crystal; symmetry; system; functional; result
B2AsSb; R3m; -; DFT-PBEsol; "C13 39.45 GPa; C33 288.0 GPa; C44 91.77 GPa; VRH Poisson's ratio 0.169; empirically predicted hardness HV 15.27 GPa; polycrystalline P-wave velocity 6.628 km/s"
Co4Ga3Ge (cobalt gallium germanide); R-3m, No. 166; in the Co4Ga3Sn lattice; DFT-PBEsol; "C13 94.24 GPa; C33 192.3 GPa; C44 50.77 GPa; max. atomic spin moment ms 0.575 μ_B; VRH Poisson's ratio 0.325; polycrystalline P-wave velocity 4.902 km/s"